Within RPBE on rescaled r2SCAN geometries, O bound to the Sc vacancy in intermetallic ScAl (Pm$\bar{3}$m, cubic) (O coordination: 2 Al + 3 Sc, vacancy E$_f$ included, O ref.: H$_2$O with H$_2$ evolved, Sc ref.: pure element) (remark: not checked against measurements; a site further from the vacancy may bind it more) is found to have an E$_{sol}$ (no ZPE) of -0.65 eV and a solution energy E$_{sol}$ with r²SCAN ZPE of -0.87 eV.
Within HSE06 on r2SCAN geometries, a-SiO$_2$ with one OH per six Si and one extra Na atom (charge state +1, E$_F$ at midgap, averaged over the lowest-energy site of each cell) (remark: not checked against measurements; the glass is a bond-switching model) is found to have a formation energy with μ_Na set to the energy of an isolated Na atom of -3.36 eV.
One HCl molecule in organosilicate glass (SiCOH) with CH2 as a quarter of its bridges (modelled as Si32C16O48H32) (at one cell's lowest site, centred 3.13 Å from the nearest atom of the undisturbed glass, closest contact H to O 1.82 Å) was studied in r2SCAN on r2SCAN+rVV10 geometries (remark: not checked against measurements; the glass is a bond-switching model), where its binding energy of the dissolved species in the host (free gas as zero, negative if bound) equals -0.30 eV.
One H2 molecule in amorphous TiSi2O6 (at one cell's lowest site, centred 2.41 Å from the nearest atom of the undisturbed glass, closest contact H to O 2.29 Å) was studied in rev-vdW-DF2 on r2SCAN+rVV10 geometries (remark: not checked against measurements; a learned potential made the glass), where its binding energy of the dissolved species in the host (free gas as zero, negative if bound) equals -0.13 eV.
Within r2SCAN, an extra Cu atom in amorphous Ni50Zr50 (relaxed from the largest voids, mean over sites) (remark: not checked against measurements; a learned potential made the glass) is found to have an E$_{sol}$ (ref. bulk Cu) of 0.15 eV and an E$_{sol}$ at the saddle point of the easiest hop, referenced to bulk Cu of 0.87 eV.
One Ar atom in densified SiO$_2$ glass (most stable location in one simulation box, center-to-nearest-atom distance in undisturbed glass: 2.43 Å, shortest contact: Ar···O 2.75 Å) was studied in PBE0-D3(BJ) on r2SCAN+rVV10 geometries (remark: not checked against measurements; the glass is a bond-switching model), where its binding energy of the dissolved species in the host (free gas as zero, negative if bound) equals 0.36 eV.
Within HSE06 on r2SCAN geometries, an extra Li atom in amorphous AlN (charge +1, Fermi level at mid-gap, mean over cells' lowest sites) (remark: not checked against measurements; a learned potential made the glass) is found to have a formation energy with μ_Li set to the energy of an isolated Li atom of -2.52 eV.
Substitutional Hf in Ru (P6$_3$/mmc, hexagonal) was studied in optB86b-vdW on r2SCAN geometries (remark: not checked against measurements), where its dissolution energy of Hf, referenced to bulk Hf equals -0.63 eV.
a single Na interstitial in bond-switching amorphous SiO$_2$ of ordinary density (charge state +1, E$_F$ at midgap, averaged over the lowest-energy site of each cell) was studied in PBEsol on r2SCAN geometries (remark: not checked against measurements; the glass is a bond-switching model), where its E$_{sol}$ (ref. bulk Na) equals -1.66 eV and its formation energy with μ_Na set to the energy of an isolated Na atom equals -2.81 eV.
The S–vacancy complex in Pd (Fm$\bar{3}$m, cubic) (S adjacent to 8 Pd, relative to the vacancy-free host and S$_2$ gas) was studied in r2SCAN+rVV10 on rescaled r2SCAN geometries (remark: not checked against measurements; run without spin, though r2SCAN would give the crystal moments), where its E$_{sol}$ (no ZPE) equals -0.73 eV and its solution energy E$_{sol}$ with r²SCAN ZPE equals -0.72 eV.
One Kr atom in Si$_{36}$F$_8$O$_{68}$ model of FSG (SiOF) containing 7 atom % F (most stable location in one simulation box, center-to-nearest-atom distance in undisturbed glass: 3.19 Å, shortest contact: Kr···O 3.27 Å) was studied in r2SCAN+rVV10 (remark: not checked against measurements; the glass is a bond-switching model), where its binding energy of the dissolved species in the host (free gas as zero, negative if bound) equals -0.28 eV and its solution-energy zero-point correction ΔE$_{ZPE}$ equals 0.01 eV.
Within PBEsol on rescaled r2SCAN geometries, interstitial N in TiAl (P4/mmm) (most stable site, N next to 2 Al and 4 Ti, N taken from N2 gas) (remark: not checked against measurements; run without spin, though r2SCAN would give the crystal moments) is found to have an E$_{sol}$ (no ZPE) of -2.51 eV and a solution energy E$_{sol}$ with r²SCAN ZPE of -2.49 eV.
Substitutional Ag on the N site in tungsten nitride (WN) (Pm$\bar{3}$m, cubic) (Δμ$_i$ ≤ 0 and vacancy E$_f$ ≥ 0 as the only bounds on the rich limits, no limits from other compounds) was studied in optB86b-vdW on r2SCAN geometries (remark: not checked against measurements), where its dissolution energy of Ag from bulk Ag (W-rich) equals 4.29 eV and its dissolution energy of Ag from bulk Ag (N-rich) equals 5.37 eV.
Within PBE0-D3(BJ) on r2SCAN+rVV10 geometries, one NH3 molecule in silicon oxycarbide (amorphous, 9 at% C, 0 at% H, model formula Si$_{42}$C$_{10}$O$_{64}$) (most stable location in one simulation box, center-to-nearest-atom distance in undisturbed glass: 2.19 Å, shortest contact: N···Si 1.98 Å) (remark: not checked against measurements; the glass is a bond-switching model; for the intact gas, which may also react with the glass) is found to have a binding energy of the dissolved species in the host (free gas as zero, negative if bound) of -0.88 eV.
Within r2SCAN, interstitial In in amorphous Al$_2$O$_3$ (in the 0 charge state, mean over the most stable site of each cell) (remark: not checked against measurements; a learned potential made the glass) is found to have an E$_{sol}$ (ref. bulk In) of 2.77 eV and a formation energy with μ_In set to the energy of an isolated In atom of 0.38 eV.
Ta on Ti's site in TiAl3 (I4/mmm) (rich limits set by the pure elements or spontaneous vacancies, ignoring other compounds) was studied in RPBE on r2SCAN geometries (remark: not checked against measurements), where its dissolution energy of Ta from bulk Ta (Ti-rich) equals 0.22 eV and its dissolution energy of Ta from bulk Ta (Al-rich) equals -1.33 eV.
one excess Na atom in amorphous Si-rich silicon nitride (SiN) hydrogenated to 13 at.% H (in the 0 charge state, mean over the most stable site of each cell) was studied in PBEsol on r2SCAN geometries (remark: not checked against measurements; the glass is a bond-switching model; charge or spin leaves the guest in some cells), where its E$_{sol}$ (ref. bulk Na) equals -0.15 eV and its formation energy with μ_Na set to the energy of an isolated Na atom equals -1.30 eV.
Within RPBE on r2SCAN geometries, Ru in an interstitial position in titanium nitride (Ti$_2$N) (P4$_2$/mnm, tetragonal) (remark: not checked against measurements; a lower, disordered structure isn't counted) is found to have a dissolution energy of Ru, referenced to bulk Ru of 4.33 eV.
C in an interstitial position in intermetallic CoAl (Pm$\bar{3}$m, cubic) (C at the most stable site, with 2 Co and 4 Al neighbors, relative to diamond) was studied in r2SCAN (remark: not checked against measurements; run without spin, though r2SCAN would give the crystal moments), where its E$_{sol}$ (no ZPE) equals 3.78 eV.
F bound to the Al vacancy in intermetallic RuAl (Pm$\bar{3}$m, cubic) (F coordination: 2 Al + 2 Ru, one Ru shifted from Ru site to Al site, includes vacancy creation, F source: HF (H$_2$ evolved), reference for removed Al: pure element) was studied in r2SCAN (remark: not checked against measurements), where its E$_{sol}$ (no ZPE) equals 4.49 eV and its zero-point-corrected energy of solution ΔE$_{sol}$ equals 4.42 eV.
Ta in an interstitial position in zirconium nitride (ZrN) (Fm$\bar{3}$m, cubic) was studied in optB86b-vdW on r2SCAN geometries (remark: not checked against measurements), where its dissolution energy of Ta, referenced to bulk Ta equals 10.64 eV.
Within HSE06 on r2SCAN geometries, an extra Rh atom in amorphous HfO2 (charge +2, Fermi level at mid-gap, mean over cells' lowest sites) (remark: not checked against measurements; a learned potential made the glass; the glass settled further in some cells) is found to have a formation energy with μ_Rh set to the energy of an isolated Rh atom of -2.43 eV.
an extra Al atom in amorphous SiOₓ with x = 1.75 (charge +3, Fermi level at mid-gap, mean over cells' lowest sites) was studied in HSE06 on r2SCAN geometries (remark: not checked against measurements; the glass is a bond-switching model), where its formation energy with μ_Al set to the energy of an isolated Al atom equals 2.48 eV.
Substitutional Mn on the Ti site in titanium nitride (TiN) (Fm$\bar{3}$m, cubic) (Δμ$_i$ ≤ 0 and vacancy E$_f$ ≥ 0 as the only bounds on the rich limits, no limits from other compounds) was studied in r2SCAN (remark: not checked against measurements), where its dissolution energy of Mn from bulk Mn (Ti-rich) equals 1.96 eV and its dissolution energy of Mn from bulk Mn (N-rich) equals -0.26 eV.
O in an interstitial position in molybdenum silicide (Mo$_3$Si) (Pm$\bar{3}$n, cubic) (preferred site, O from H$_2$O with H$_2$ evolution) was studied in RPBE on rescaled r2SCAN geometries (remark: not checked against measurements), where its E$_{sol}$ (no ZPE) equals 3.33 eV and its solution energy E$_{sol}$ with r²SCAN ZPE equals 3.15 eV.
Co on C's site in Ta2C (P-3m1) (rich limits set by the pure elements or spontaneous vacancies, ignoring other compounds) was studied in PBEsol on r2SCAN geometries (remark: not checked against measurements), where its dissolution energy of Co from bulk Co (Ta-rich) equals 3.70 eV and its dissolution energy of Co from bulk Co (C-rich) equals 5.70 eV.
an extra Co atom in amorphous GeSe2 (charge -1, Fermi level at mid-gap, mean over cells' lowest sites) was studied in r2SCAN+rVV10 on r2SCAN geometries (remark: not checked against measurements; a learned potential made the glass; the guest binds to a flaw of the glass in some cells; charge or spin leaves the guest in some cells), where its E$_{sol}$ (ref. bulk Co) equals 0.04 eV and its formation energy with μ_Co set to the energy of an isolated Co atom equals -4.86 eV.
Within r2SCAN+rVV10, one Ne atom in amorphous HfSiO4 (at one cell's lowest site, centred 3.07 Å from the nearest atom of the undisturbed glass, closest contact Ne to O 3.09 Å) (remark: not checked against measurements; a learned potential made the glass) is found to have a binding energy of the dissolved species in the host (free gas as zero, negative if bound) of -0.17 eV and a solution-energy zero-point correction ΔE$_{ZPE}$ of 0.01 eV.
interstitial Rh in amorphous Ta$_{50}$Si$_{20}$N$_{30}$ (initially placed in the largest voids and relaxed, averaged over sites) was studied in PBEsol on r2SCAN geometries (remark: not checked against measurements; a learned potential made the glass; the glass settled further at some sites), where its E$_{sol}$ (ref. bulk Rh) equals -0.67 eV.
Substitutional Na on the Si site in molybdenum silicide (MoSi$_2$) (I4/mmm, tetragonal) was studied in optB86b-vdW on r2SCAN geometries (remark: not checked against measurements; may not be converged with the cell's size), where its heat of solution of sodium (references: bulk Na and bulk Si) equals 3.18 eV.
Within r2SCAN, interstitial Al in amorphous W$_{39}$Si$_{23}$N$_{38}$ (initially placed in the largest voids and relaxed, averaged over sites) (remark: not checked against measurements; a learned potential made the glass; the glass settled further at some sites) is found to have an E$_{sol}$ (ref. bulk Al) of -0.85 eV.
interstitial Zn in amorphous ZrO$_2$ (charge state +2, E$_F$ at midgap, averaged over the lowest-energy site of each cell) was studied in PBEsol on r2SCAN geometries (remark: not checked against measurements; a learned potential made the glass), where its E$_{sol}$ (ref. bulk Zn) equals -0.97 eV and its formation energy with μ_Zn set to the energy of an isolated Zn atom equals -2.55 eV.